orthorhombic F1 O1 Y1 (Pnma) by r²SCAN => α$_{a}$ (300 K) 10.0 ppm/°C, thermal expansion coefficient along the b axis at room temperature 17.0 ppm/°C, lattice thermal expansion coefficient (1/c)(dc/dT) at room temperature -0.4 ppm/°C
ThCr2Si2-type BaRh$_{2}$As$_{2}$ by r²SCAN => α$_{a}$ (300 K) 19.9 ppm/°C, thermal expansion coefficient along the b axis at room temperature 19.9 ppm/°C, lattice thermal expansion coefficient (1/c)(dc/dT) at room temperature -0.1 ppm/°C
wurtz-stannite Li$_{2}$CdGeO$_{4}$ by r²SCAN => α$_{a}$ (300 K) 4.4 ppm/°C, thermal expansion coefficient along the b axis at room temperature 16.3 ppm/°C, lattice thermal expansion coefficient (1/c)(dc/dT) at room temperature 8.8 ppm/°C
InAl3N4 (Cm) by r²SCAN => α$_{a}$ (300 K) 3.4 ppm/°C, thermal expansion coefficient along the b axis at room temperature 3.5 ppm/°C, lattice thermal expansion coefficient (1/c)(dc/dT) at room temperature 3.8 ppm/°C
orthorhombic Ba1 Ge1 O3 (P2$_{1}$2$_{1}$2$_{1}$) by r²SCAN => α$_{a}$ (300 K) 14.5 ppm/°C, thermal expansion coefficient along the b axis at room temperature 14.6 ppm/°C, lattice thermal expansion coefficient (1/c)(dc/dT) at room temperature 11.1 ppm/°C